Heusler Rh2CuSn [Fm-3m], (110) surface, 8.7 Å film by r²SCAN+SOC -> calculated band gap 0.00 eV